Simulation summary

At the GGA-PBEsol level, HgZn₂SSe₂ (No. 44) shows a polycrystalline transverse sound velocity of 1.948 km s⁻¹ and an elastic Debye temperature θ_D of 227.8 K.